DFT results

Calculations on In3Ga2PAs4 (#8) with PBEsol yield a Voigt–Reuss–Hill shear modulus of 32.87 GPa, a VRH Young's modulus of 83.84 GPa, a ν_VRH of 0.275, an empirically estimated Vickers hardness of 4.963 GPa, a longitudinal sound speed in the polycrystalline material of 4.454 km s⁻¹ and a S-wave velocity of the polycrystalline material of 2.479 km s⁻¹.
With PBEsol, we obtain for MgAg3ZnGa (P21/m) a Debye temperature (elastic) of 263.5 K.
Calculations on a (100) film of Co3Pt4Ni2 (about 8 Å thick (on the ordered crystal's own axes)) with r2SCAN yield a magnetization M of 1.1 μB per atom.
With r2SCAN+D4, we obtain for CsSrSb (#129) an electron effective mass of 0.25 m₀.
Calculations on SrPbO2 (#123) with WC yield a volume of 17 Å³ per atom.
Calculations on As substituting for Ni in Ni3In (P63/mmc) (1 in 18) with r2SCAN yield an electronic DOS in a window of about ±0.4 eV centered on the Fermi energy of 0.895 states/eV per atom and a maximum local spin moment of 0.000 Bohr magnetons.
With HSE06, we obtain for the (11-20) surface plane of Mg2HgZnS4 (#156) (6.0-Å-thick slab) a calculated minimum vertical band gap of 3.175 eV.
Calculations on a slab cut parallel to the (101) plane of V2Fe3Al (t_film ≈ 11 Å, surface ∥ parent {310}_cubic, outermost Fe → Ni) with r2SCAN (remark: doubtful) yield a magnetization M of 0.1 μB per atom.
Calculations on the Ni_Au defect (8-fold site) in CaAu5 (#191) (1-in-30 replacement) with PBEsol (remark: doubtful) yield a ΔE_sub of 0.0 eV.
With HISS, we obtain for the (3 1 1) surface plane of Cu3Au-type MnNi3 (4.2-Å-thick slab) a calculated electronic band gap of 0.0 eV. Experiment gives bulk MnNi3 (ordered fcc, Pm-3m) a band gap of 0 eV (metallic, no gap).
Calculations on the Fe_Ga^{0} defect (site 2 of 3) in YFe6Ga6 (#71) (calculated in a cell of 26 atoms) with PBEsol yield an electronic DOS in a window of about ±0.4 eV centered on the Fermi energy of 0.635 states/eV per atom, a spin polarization near EF of -25.88 %, a total magnetization of the cell of 23.66 Bohr magnetons and a maximum local spin moment of 2.644 Bohr magnetons.
With HSE06, we obtain for Sr2ScZrO6 (#14) (remark: doubtful: it includes the strain energy of another functional's geometry) a formation energy from the elements of -3.1 eV atom⁻¹.
Calculations on the (100) surface of Pb3Sn2SeTe4 (I4/mmm) (8.9 Å film) with BEEF-vdW yield a calculated electronic band gap of 0.5 eV.
With PBEsol, we obtain for the v_Pt^{0} defect in Zr2VPt (#123) (32-atom supercell, elemental reference states) (remark: doubtful: the cells may be in different spin or electronic states, so their differences needn't come from the stated change) a defect formation enthalpy ΔHf of 2.8 eV.
Calculations on Ag substituting for Au in Fe2RhAu (P4/mmm) (1 in 8) with r2SCAN yield an electronic DOS in a window of about ±0.4 eV centered on the Fermi energy of 0.635 states/eV per atom, a spin polarization near EF of -61.69 %, a total magnetization of the cell of 58.01 Bohr magnetons and a maximum local spin moment of 3.281 Bohr magnetons.
With mBEEF, we obtain for HfNi2Cu (I4/mmm) (remark: doubtful: it includes the strain energy of another functional's geometry) a formation energy from the elements of -0.4 eV atom⁻¹.